First-principles data

Co<sub>3</sub>Bi<sub>2</sub>S<sub>2</sub> (space group #12)
functional: r2SCAN
remark: doubtful: it includes the strain energy of another functional's geometry
formation energy per atom: -0.2 eV per atom

H₈NbSb (space group C2/m)
functional: PBE+D3(BJ)
formation energy per atom: 0.5 eV per atom

KBa<sub>3</sub>Ru<sub>2</sub>O<sub>9</sub> (space group #194)
functional: MACE-MPA-0 (machine-learned potential)
formation energy per atom: -2.0 eV per atom

TiPt<sub>3</sub>Si<sub>4</sub> (space group #6)
functional: PBEsol
remark: doubtful: it includes the strain energy of another functional's geometry
formation energy per atom: -0.7 eV per atom

CoNi<sub>2</sub>Si (space group #225)
functional: AM05
remark: doubtful: it includes the strain energy of another functional's geometry
formation energy per atom: -0.3 eV per atom

Mn<sub>2</sub>PdPtNi<sub>4</sub> (space group #25)
functional: r2SCAN
remark: doubtful: it includes the strain energy of another functional's geometry
formation energy per atom: -0.3 eV per atom

CaTl<sub>2</sub>Si<sub>2</sub> (space group #99)
functional: PBEsol
formation energy per atom: 0.2 eV per atom

In<sub>2</sub>Mn<sub>2</sub>N<sub>3</sub>Cl<sub>3</sub> (space group #187)
functional: PET-OMat-S (machine-learned potential)
formation energy per atom: -0.2 eV per atom

Eu<sub>2</sub>Zn<sub>3</sub>Sn (space group #26)
functional: PBE+U
formation energy per atom: -0.4 eV per atom

YSc<sub>2</sub>AlN<sub>4</sub> (space group #139)
functional: PBEsol
formation energy per atom: -1.7 eV per atom

MnP-type PdGe (space group Pnma)
functional: PBEsol
formation energy per atom: -0.5 eV per atom

MgGeN2 (space group P3m1)
functional: RPBE
formation energy per atom: -0.2 eV per atom

SbVTe4 (space group P-6m2)
functional: LDA
remark: doubtful: it includes the strain energy of another functional's geometry
formation energy per atom: -0.1 eV per atom

SrAl<sub>2</sub>HfO<sub>6</sub> (space group #121)
functional: PBEsol
formation energy per atom: -3.1 eV per atom

CsLiCoF<sub>4</sub> (space group #123)
functional: rVV10
remark: not the ground state
formation energy per atom: -2.4 eV per atom

Sr2ZrHfO6 (space group Pmm2)
functional: PBEsol
formation energy per atom: -3.4 eV per atom

HfTa2NbN4 (space group Cmmm)
functional: PBEsol
remark: doubtful: it includes the strain energy of another functional's geometry
formation energy per atom: -1.3 eV per atom

LiNbBr<sub>6</sub> (space group #148)
functional: PBEsol
formation energy per atom: -1.2 eV per atom

Pb<sub>2</sub>TeSe (space group #26)
functional: rev-vdW-DF2
formation energy per atom: -0.5 eV per atom

Mg<sub>2</sub>PbP<sub>2</sub> (space group #115)
functional: PBE
formation energy per atom: -0.3 eV per atom

MoPdGe (space group #129)
functional: rSCAN
formation energy per atom: -0.1 eV per atom

InGa<sub>3</sub>Sb<sub>4</sub> (space group #38)
functional: SevenNet-0 (machine-learned potential)
formation energy per atom: -0.1 eV per atom

VAl<sub>3</sub>O<sub>6</sub> (space group #146)
functional: PBE
formation energy per atom: -2.8 eV per atom

TiGeSiO<sub>6</sub> (space group #3)
functional: MACE-MPA-0 (machine-learned potential)
formation energy per atom: -2.6 eV per atom

Re<sub>2</sub>SSe<sub>2</sub>Te (space group #164)
functional: MACE-MPA-0 (machine-learned potential)
remark: doubtful: it includes the strain energy of another functional's geometry
formation energy per atom: 0.0 eV per atom

Li<sub>2</sub>GaBO<sub>4</sub> (space group #12)
functional: PBEsol
formation energy per atom: -1.9 eV per atom

BaSrHfZrO<sub>6</sub> (space group #47)
functional: PBE
formation energy per atom: -3.3 eV per atom

Ca<sub>2</sub>HfMnBi<sub>4</sub> (space group #115)
functional: PBEsol
formation energy per atom: -0.4 eV per atom

CdHgS<sub>2</sub> (space group #166)
functional: MACE-MPA-0 (machine-learned potential)
formation energy per atom: -0.2 eV per atom

Al<sub>2</sub>Pb (space group #139)
functional: PBE
formation energy per atom: 0.2 eV per atom

Pb2SeSO6 (space group Pm)
functional: r2SCAN
remark: doubtful: it includes the strain energy of another functional's geometry
formation energy per atom: -1.3 eV per atom

zinkosite (ZnSO<sub>4</sub>)
functional: PBE+D3(BJ)
remark: doubtful: it includes the strain energy of another functional's geometry
formation energy per atom: -1.4 eV per atom
experimental value: formation enthalpy = -978.55 kJ/mol, or -1.6903 eV/atom (298 K)